As measured, FeCo (Pm-3m) has an ordered moment of 3.05 μB (ordered CsCl type, for Fe, approximate). According to DFT-PBE, B2 FeCo has a DOS near E_F (about ±0.2 eV) of 0.746 states/eV per atom, a ⟨v_F⟩ of 3.768 10⁵ m/s, a spin polarisation near the Fermi level of -59.21 % and a largest local spin magnetic moment μ_spin of 2.734 μ_B.

At the MS2 level, a (112̄0) slab of rhombohedral ordered SnS₀.₅Se₀.₅ [No. 166] (t_film = 6.2 Å) (remark: doubtful: it includes the strain energy of another functional's geometry) shows a surface energy σ of 0.52 J/m2.

According to PET-MAD-S 1.6 (machine-learned potential), hexagonal RhRu [No. 187] has a volume per atom of 13.6 Å^3/atom.

At the vdW-DF-C09 level, a (100) slab of tetragonal RhLaGe₃ [No. 107] (t_film = 6.6 Å) shows a workfunction of 3.87 eV.

At the DFT-PBE level, the (110) surface of L10 AuCu [P4/mmm] (4.0 Å film) (remark: doubtful: it includes the strain energy of another functional's geometry) shows a surface energy σ of 1.10 J/m2.

At the hybrid DFT (HSE06) level, a strontium dopant on a calcium site in orthorhombic NbBiCa₂O₆ [No. 38] (1-in-8 replacement) shows a theoretical max. energy gap near E_F of 4.244 eV and a theoretical highest occupied to lowest unoccupied eigenvalue gap of 4.244 eV.

According to PBEsol+D3, rhombohedral ordered Ga₀.₅Al₀.₅N [No. 166] has a theoretical E_g of 2.05 eV.

At the DFT (LDA) level, a sheet of AuBr [P42/ncm] (1 layer) (remark: doubtful) shows a directional harmonic mean hole mass ⟨1/m_h*⟩⁻¹ of 0.762 m0.

At the DFT (LDA) level, a neutral Nb interstitial in Y2TaNbO8 [C2] (24-atom cell, from the pure elements) (remark: doubtful: it includes the strain energy of another functional's geometry) shows a defect formation enthalpy ΔH_f of 2.20 eV.

At the DFT (LDA) level, monoclinic IrCo₂PdSi₈ [No. 10] shows an average nearest-neighbor distance around Co (CN = 8) of 2.302 angstrom and an average nearest-neighbor distance around Ir (CN = 8) of 2.434 angstrom.

According to DFT-PBE, a two-dimensional (2D) nanosheet of Nb₂PdSe₅S has a DOS near E_F (about ±0.4 eV) of 0.205 states/eV per atom and a ΔE_mix vs. isostructural 2D PdNb₂S₆ and 2D PdNb₂Se₆ of -2.065 meV/atom.

According to vdW-DF-C09, YLuO3 [C2/m] has a directional harmonic mean hole mass ⟨1/m_h*⟩⁻¹ of 0.890 m0.

At the DFT-PBE level, a selenium dopant on a nitrogen site (next to 6 Sc) in monoclinic AlSc₅N₆ [No. 12] (1-in-12 replacement) shows an energy of substitution of 3.30 eV.

Experimentally, TiSi2 (Fddd) has a work function of 3.95 eV. According to DFT-PBE, a (100) slab of C49 TiSi₂ (t_film = 5.3 Å) has a workfunction of 4.48 eV.

According to PET-OMAD-S (machine-learned potential), tetragonal SnIn [No. 123] (remark: doubtful: the cell and its end members may not have kept one structure) has a mixing energy relative to In and Sn in the I4/mmm structure of -1.257 meV/atom.

According to rev-vdW-DF2, hexagonal TiWTe₄ [No. 187] (remark: doubtful: the average over energy may be far from the value at the Fermi level itself, and can even change the other way) has a DOS near E_F (about ±0.4 eV) of 0.446 states/eV per atom.